crystal & space group & functional & atomic volume [A^3/atom] \\
\hline
Al1 In1 Mg1 Se4 & I$\bar{4}$ & DFT (PBEsol) & 27 \\
Cs1 F3 Li2 & I4/mmm & DFT (PBEsol) & 13 \\